- initially bare Ir(100), after adsorbing 0.9 O per nm², 1.18 nm² cell: RPBE//r2SCAN+rVV10 (remark: r2SCAN+rVV10 missed its lab check on level shifts) E_vac − EF 5.47 eV, work function change relative to the unmodified surface 0.07 eV